Computed values

Crystal; Symmetry; Theory; Result
LaY3O6; Ia-3; DFT-PBEsol; theoretical band gap 3.99 eV
Mg2Al2O5; Ima2; r2SCAN+rVV10; net spin moment 0.00 μB/atom